Simulation summary

LiPoO2Br (P21/m, no. 11) | r2SCAN | valence-band separation E_v1 − E_v2 0.00 eV
SrSiTeO6 (P312) | r2SCAN | valence-band separation E_v1 − E_v2 0.03 eV